Computed values

amorphous InGaZnO4, O atom (bonded to 1 In, 1 Ga and 1 Zn; 3.03 Å from the defect) at an O vacancy holding one H (charge -1; as H on metal; the missing O was bonded to 2 In, 1 Ga and 1 Zn; nearest metals In at 2.1 Å, Ga at 2.1 Å, Zn at 2.2 Å, In at 2.3 Å and Zn at 3.3 Å) by LAK on r2SCAN geometries (remark: such values missed their lab check; a learned potential made the glass; it may ionize in a larger cell; metals trap two of the electrons, and in HSE06 such forms are almost never as stable as charge +1) → nuclear quadrupole coupling constant C_Q of ¹⁷O 4.07 MHz
amorphous phase of In-Ga-Zn-O with 5:1:3 cation stoichiometry, O atom (bonded to 1 In, 1 Ga and 1 Zn at 1.77 to 2.18 Å), quenched structure 1, no defects by HSE06 on r2SCAN geometries (remark: such values missed their lab check; a learned potential made the glass) → nuclear quadrupole coupling constant C_Q of ¹⁷O 4.36 MHz